Calculations on Zr2Ti4FeAs2 (Amm2, #38) with SevenNet-0 (machine-learned potential) yield an atomic volume of 17.2 Å³/atom.